First-principles data

When an O atom (bonded to 3 Ga at 1.85 to 1.93 Å) in InGaZnO₄ in a low-density amorphous state at 5.53 g/cm³ (pristine structure from quench run 3) is calculated with HSE06 on r2SCAN geometries (remark: such values missed their lab check; a learned potential made the glass), the quadrupole coupling C_Q of ¹⁷O is 6.18 MHz.